Calculated properties

compound; space group; functional; bulk modulus B0 [GPa]
Hf-Ti-Zn compound Hf3Ti2Zn3; Immm; DFT-r2SCAN; 120
Ti4AlAsN2; P-6m2; DFT-r2SCAN; 172
Ba-Sr-Bi compound BaSr5Bi4; C2/m; r2SCAN+rVV10; 27
Sn4SeS3; Pm; r2SCAN+rVV10; 32